Task: estimate the DFT-PBEsol result for the (11-20) surface of ScNbC2 (space group R-3m) (9.6 Å film).
Answer: density of states at the Fermi energy 0.231 states/eV per atom